Calculated properties

Task: estimate the r2SCAN result for La₆GeSe₅ (C2/m).
Answer: lattice constant a 7.520 Å, cell parameter along the b axis 13.04 Å and c-axis length 7.531 Å